Sr₄V₄O₁₁ in C2, no. 5 by HSE06 → calculated lowest direct bandgap 2.74 eV, calculated band-gap energy (incl. SOC) 2.64 eV
SrGa2As2 in P2/m by an optimally tuned hybrid with spin-orbit coupling → calculated band gap 0.81 eV
Zr3GeSi in Cmmm, (010) surface by r²SCAN → γ_surf 2.21 J m⁻²
Cd₂BeTe₃ in Cc, no. 9, (101) face by r²SCAN+rVV10 → γ_surf 0.41 J m⁻²
silicon diselenide (SiSe₂) in I4̄2d, no. 122 by HSE06+D3 → calculated band gap 3.03 eV; vs experiment: SiSe2 (phase not stated): band gap = 2.4 eV
Y₆P₅ in C2/m, no. 12 by r²SCAN → line resistivity at 8 nm linewidth and 300 K (square cross-section, r2SCAN with any spin-orbit coupling correction) 59.5 μΩ cm, electron Drude lifetime τ_D at T = 300 K from r2SCAN, with spin–orbit correction if any 31.8 fs, phonon contribution to the resistivity at 77 K from Ziman's formula with the r2SCAN functional and any spin-orbit coupling (SOC) correction 2.57 μΩ cm, intraband plasma energy at the r2SCAN level 2.56 eV, temperature coefficient of the phonon-limited resistivity at 300 K (r2SCAN, with any spin-orbit correction) 0.390 % per K, ρ_max/ρ_min over directions (r2SCAN, SOC-corrected where applicable) 1.20
LaNiGe₂ in Cmcm, no. 63 by r²SCAN, from the Fermi surface → average plasma frequency 4.18 eV
WSiO₅ in C2/c, no. 15 by HSE06 → calculated lowest direct bandgap 3.91 eV, calculated band-gap energy (incl. SOC) 3.85 eV, density 5.40 g/cm³, energy relative to the most stable decomposition products 76 meV atom⁻¹
Nb₅Rh in Cmmm, no. 65 by r²SCAN → density 9.14 g/cm³, energy relative to the most stable decomposition products 25 meV atom⁻¹, atomisation energy per atom 6.46 eV per atom, N(E_F) 0.78 per eV per atom
ordered Sr₀.₇₅Ca₀.₂₅O in Pm3̄m, no. 221 by r²SCAN → shear modulus G 64 GPa, Young's modulus (Y) 157 GPa
DyCu₆O₈Cl in Fm3̄m, no. 225 by r²SCAN (remark: 4f moments left out) → net magnetization 0.12 μ_B/atom
Cr3S4-type FeTi₂S₄ in C2/m, no. 12 by r²SCAN → width of the hyperbolic energy window 0.00 eV, C* (CIE L*C*h) 7, CIELAB lightness 61.2, a* (redness/greenness) 7, b* 0.0, minimum plasma frequency over polarization directions 1.59 eV
Cd₂Sn₂Sb₃As in C2, no. 5 by Boltzmann equation in r²SCAN+rVV10 (remark: without scattering by electrons) → κ_L,max/κ_L,min at 300 K (r2SCAN, BTE) 1.09, lattice thermal conductivity along the least conductive direction at 300 K (BTE, r2SCAN) 4.19 W/(m·K), isotropically averaged lattice contribution to the thermal conductivity at 300 K (vdW-corrected r2SCAN) 4.43 W/(m·K)
TbCd3 in P63/mmc, (0001) surface by r²SCAN → work function 3.80 eV
Mn₃Co₂₀B₆ in Fm3̄m, no. 225 by time-dependent r²SCAN → main EELS peak energy (TDDFT) 25.7 eV
HfZr7 in Immm by the bands' velocities (r²SCAN, with PBEsol's spin-orbit correction) → r2SCAN plasma energy including any spin-orbit correction 2.73 eV